r²SCAN run on orthorhombic strontium silver selenide (SrAg5Se4) in Immm finished: density of states at the Fermi energy = 0.49 per eV per atom
r²SCAN run on orthorhombic gadolinium nickel silicide (GdNiSi2) in Cmcm finished: shear modulus = 73.8 GPa, tensile modulus = 186 GPa, Poisson ratio = 0.26, ρ = 6.90 g/cm³, incompressibility K = 127 GPa, universal anisotropy index (5G_V/G_R + K_V/K_R − 6) = 0.23
r2SCAN+rVV10 run on triclinic C17H13IN2O2Pd in P-1 finished: NN Pd–I separation = 2.60 Å
r²SCAN run on tetragonal zirconium iron rhodium silicide (ZrFeRhSi2) in I-4m2 finished: density of states at the Fermi energy = 0.56 per eV per atom
r²SCAN run on orthorhombic Zr-Cr-Al compound ZrCrAl4 in Pmma finished: maximum sphere-projected spin moment = 2.09 μ_B
r²SCAN run on Sr2RhPd4Sb3 in P-4m2 finished: EFG tensor eigenvalue V_zz for Sr = -1.26 ×10²¹ V/m², EFG asymmetry (Sr) = 0.59, unsigned quadrupole coupling constant (QCC) of Sr = 9.27 MHz, max. NQR freq. (Sr) = 1.50 MHz, EFG tensor eigenvalue V_zz for Rh = -0.68 ×10²¹ V/m², EFG asymmetry (Rh) = 0.00
r2SCAN+rVV10 run on triclinic In-Sn-Bi compound In4Sn4Bi3 in P-1 finished: In 5s orbital occupancy per atom = 1.3, mean energy of the filled indium 5s states measured from the Fermi level = -4.99 eV, In 5p orbital occupancy per atom = 1.8, mean energy of the filled indium 5p states measured from the Fermi level = -3.68 eV, Sn 5s orbital occupancy per atom = 1.5, mean energy of the filled tin 5s states measured from the Fermi level = -6.84 eV
r²SCAN run on Lu2O2(SO4) in C2/c finished: volume per atom = 11 Å^3/atom
r2SCAN+rVV10 run on triclinic potassium lithium rhenium bromide (KLi2ReBr8) in P-1 finished: volume per atom = 28 Å^3/atom
r²SCAN run on tetragonal Ni-Cu compound Ni2Cu in I4/mmm finished: shortest Ni–Ni bond length = 2.42 Å, shortest Cu–Cu bond length = 2.48 Å
r2SCAN+rVV10 run on triclinic ZnIn2Se3S in P1 finished: C11 = 54.0 GPa, C12 = 33.9 GPa, C13 = 30.5 GPa, C22 = 54.7 GPa, C23 = 30.4 GPa, C33 = 56.1 GPa
r2SCAN+rVV10 run on orthorhombic barium scandium aluminum telluride (Ba2ScAlTe5) in Cmc21 finished: EFG tensor eigenvalue V_zz for Sc = 0.93 ×10²¹ V/m², EFG asymmetry (Sc) = 0.94, unsigned quadrupole coupling constant (QCC) of Sc = 4.93 MHz, max. NQR freq. (Sc) = 0.956 MHz, EFG tensor eigenvalue V_zz for Al = -1.22 ×10²¹ V/m², EFG asymmetry (Al) = 0.56
r²SCAN run on cubic sodium lithium thallium antimonide (NaLiTlSb) in F-43m finished: volume per atom = 24 Å^3/atom
r²SCAN run on tetragonal Sc-Ni-Zn compound ScNi4Zn8 in I4/mmm finished: bulk modulus B = 129 GPa
r²SCAN run on cubic Hf-Mn-Al compound HfMn4Al in F-43m finished: interband ε_2 at 0.5 eV = 88, interband ε_2 at 0.75 eV = 58, interband ε_2 at 1 eV = 49, interband ε_2 at 1.25 eV = 45, interband ε_2 at 1.5 eV = 43, interband ε_2 at 2 eV = 28
r2SCAN+rVV10 run on La6NTe5 in C2/m finished: interband ε_2 at 0.5 eV = 21, interband ε_2 at 0.75 eV = 25, interband ε_2 at 1 eV = 13, interband ε_2 at 1.25 eV = 6.2, interband ε_2 at 1.5 eV = 3.5, interband ε_2 at 2 eV = 2.6